Simulation summary

| compound | system | functional | remark | minimum N–oxygen vacancy separation [Å] | shortest N–N distance [Å] | shortest distance from O vacancy to N [Å] | average bond vector change in regions remote from the dopants [Å] |
|---|---|---|---|---|---|---|---|
| free-standing (101) slab of tetragonal (P42/nmc) HfO2 with 6 cation layers | indexed on a 3.6 × 3.6 × 5.2 Å cell, with 2 H2O taken up on each face, doped with 2 N for O and 1 O vacancy per 45 Å² cell, dopants in the outermost cation layer at the face with the lower vacuum level before doping | r2SCAN+rVV10 | not checked against measurements; the doped film is only metastable | 3.48 | 3.86 | 2.82 | 0.15 |